DFT results

crystal	case	functional	remark	C_Q(⁷¹Ga) [MHz]	quadrupolar asymmetry
amorphous InGaZnO4 of low density (4.75 g/cm³)	Ga atom (neighbours O at 1.83, 1.85 and 1.85 Å; H at 1.71 Å; nearest metal In at 2.95 Å; 1.71 Å from the defect) at an O vacancy holding one H (charge +1; as H on metal; the missing O was bonded to 2 In, 1 Ga and 1 Zn; nearest metals Ga at 2.0 Å, In at 2.0 Å, In at 2.5 Å, Zn at 2.8 Å and Zn at 3.5 Å)	r2SCAN	such values missed their lab check; a learned potential made the glass	16.8	0.32